Computed values

orthorhombic GaAlNAs (space group #25); GGA-PBEsol; mean atomic volume 16 Å³ per atom
pyrochlore Pb2Nb2O7; GGA-PBEsol; mean atomic volume 14 Å³ per atom
B20 RuGe (space group P213); BLYP; mean atomic volume 16 Å³ per atom
orthorhombic B4P2AsSb (space group #25); MACE-MPA-0 (machine-learned potential); mean atomic volume 14 Å³ per atom